DFT results

At the GW (G0W0 from PBE) level, Al3PAs2 (P3m1) shows a theoretical band gap of 2.00 eV.
According to PBE, VTaO4 (P-4m2) (on the lattice of ScTaO4) (remark: doubtful: the gap is so narrow that the bands may be crossed or inverted) has a theoretical band gap of 0.09 eV.
At the HSE06@PBE level, MgCdGa2Al2O8 (Imm2) (+2% uniaxial deformation along [100], cell otherwise fixed) shows a theoretical band gap of 4.34 eV.
According to PBE, ordered TiHg0.5Cd0.5 (Fm-3m) has a theoretical band gap of 0.00 eV.
According to AM05, YSc2N3 (I4/mmm) (-0.75% biaxial strain in the (110) plane) has a theoretical band gap of 0.00 eV.
According to LDA, CaMnS3 (calcium manganese sulfide) (P6_3mc) has a theoretical band gap of 0.00 eV.
According to HSE06, AuCuO (gold copper oxide) (Cmme) (P = 3 GPa) has a theoretical band gap of 1.26 eV.
At the LDA level, ordered AlP0.5As0.5 (R3m) (+4.5% biaxial (0001) strain at constant perpendicular cell length) shows a theoretical band gap of 1.38 eV.
In experiments on unstrained BaTiO3 (Pm-3m), the band gap is 3.41 eV (thermal gap from high-temperature equilibrium conductivity (above 600 C), conductivity minimum vs PO2). At the PBE level, cubic perovskite barium metatitanate (+1.5% (001) biaxial strain) shows a theoretical band gap of 1.74 eV.
According to PBE0@PBE, NaAgCl2 (sodium silver chloride) (P4/mmm) has a theoretical band gap of 3.63 eV.
As measured, unstrained CuInSe2 (chalcopyrite, I-42d) has a band gap of 1.02 eV. According to B3LYP, copper indium selenide (P3m1) (+2% (0001) biaxial strain) (remark: doubtful: the k-mesh, or the interpolation on it, may be too coarse) has a theoretical band gap of 0.44 eV.
According to PBEsol, BaSrHf2O6 (P4/mmm) (+1.6% biaxial strain in the (001) plane) has a theoretical band gap of 3.53 eV.